{"formula": "V2SiSe5", "sg": "C2/m", "xc": "r2SCAN+rVV10", "remark": "the magnetic order is undecided", "largest atomic moment [μB]": 1.57, "magnetisation [T]": 0.00, "size of the spin polarisation at Fermi level [%]": 0.00, "lead of parallel spins over the best other order [meV per magnetic atom]": -1}
{"formula": "tetragonal FeLi2S5Y2", "sg": "I4/mmm, #139", "xc": "r2SCAN", "density [g/cm³]": 3.38, "energy above competing phases [meV/atom]": 194, "cohesive energy [eV/atom]": 4.70, "states at Fermi level [per eV per atom]": 0.10}
{"formula": "rhombohedral N4NaTi2V", "sg": "R-3m, #166", "case": "double counting: fixed, bands: r2scan, kelvin: 600", "xc": "r2SCAN+DMFT at 600 K with a fixed double counting, paramagnetic", "paramagnet's gap by DMFT [eV]": 0.0, "paramagnet's largest lasting local moment along one axis by DMFT [μB]": 0.42, "largest instantaneous local moment along one axis by DMFT [μB]": 1.79}
{"formula": "tetragonal In4MnPd3Ti8", "sg": "P4/mmm, #123", "case": "(110)-oriented surface", "xc": "r2SCAN", "surface energy [J/m2]": 1.40}
{"formula": "tetragonal AuGaTi2", "sg": "I-4m2, #119", "xc": "r2SCAN", "remark": "the magnetic order is undecided", "largest atomic moment [μB]": 0.96, "magnetisation [T]": 0.37, "size of the spin polarisation at Fermi level [%]": 36, "lead of parallel spins over the best other order [meV per magnetic atom]": 3}
{"formula": "orthorhombic AsFeO6Y", "sg": "Pna21, #33", "xc": "r2SCAN+U+rVV10", "density [g/cm³]": 5.52, "energy above competing phases [meV/atom]": 172}
{"formula": "SbSe", "sg": "P-3m1", "xc": "r2SCAN+D4", "bulk modulus [GPa]": 32}
{"formula": "monoclinic MoN5Ti3", "sg": "P21, #4", "xc": "r2SCAN", "volume [Å³/atom]": 10.2}